Computed values

r²SCAN gives interstitial ruthenium in 4H-SiC (space group #186) (net magnetization 0 μB (q = +2), 1 μB (q = +1)) (remark: such energies were too low in their lab check) a vertical PL energy, conduction band electron captured by the defect at q = +2 of 0.69 eV, a Franck-Condon photoionization energy for electron release from charge +1 of 1.28 eV, a vertical emission energy for radiative hole capture at charge state +1 of 1.33 eV and a vertical excitation energy from the VBM to the defect level, initial charge state +2 of 1.92 eV.
HSE06 predicts that Hf on Al's site next to interstitial H in alpha-Al2O3 (space group R-3c) (net spin 1 μB at charge +1 and 0 μB at charge 0) (remark: one charge is never the lowest (negative U); such energies were too low in their lab check) has a vertical PL energy, conduction band electron captured by the defect at q = +1 of 3.18 eV, a Franck-Condon photoionization energy for electron release from charge 0 of 6.66 eV, a vertical emission energy for radiative hole capture at charge state 0 of 1.45 eV and a vertical excitation energy from the VBM to the defect level, initial charge state +1 of 4.94 eV.